B on Si's site next to Ge on Si's site in 4H-SiC (P63mc) (4H polytype, charge 0, spin 1/2, on the hexagonal site of Si and the hexagonal site of Si, about C1 symmetry, nucleus: Si with 4 C at 1.86 to 1.90 Å, 1.86 Å from the atom with the most spin) was studied in HSE (remark: the isotropic part lacks core polarization), where its ²⁹Si principal hyperfine coupling constant (smallest in magnitude) equals 27.3 MHz, its middle principal silicon-29 HFC value by magnitude equals 28.6 MHz and its silicon-29 hyperfine interaction along the principal axis of strongest coupling equals 30.2 MHz.